{"formula": "NbNa2Se3", "sg": "P63/mcm, No. 193", "xc": "constrained RPA (on r2SCAN's bands without spin)", "cRPA Hund's coupling J for the frontier d bands [eV]": 0.24, "ratio of the intersite electron-transfer energy cost to the hopping-induced orbital broadening": 0.82, "cRPA U/W ratio of the frontier d bands": 1.32, "on-site Coulomb repulsion U in the frontier d bands from constrained RPA [eV]": 1.8}